1. Si₆GeSn₅ (Cm): SCAN atomic volume 27.8 A^3/atom
2. TaMo5 (P2/m), +1.5% uniaxial strain along [010]: EAM (force field) atomic volume 16.0 A^3/atom
3. PdTiSi₂ (Pmn2₁): PBEsol atomic volume 14.1 A^3/atom
4. SrCd2O3 (Cmmm): PBE (remark: doubtful) density of states within about 0.2 eV of the Fermi energy 0.049 states/eV per atom